First-principles data

DFT-PBEsol run on tetragonal Nb5Mo4Co (P4/mmm) finished: volume per atom = 15.8 Å³ per atom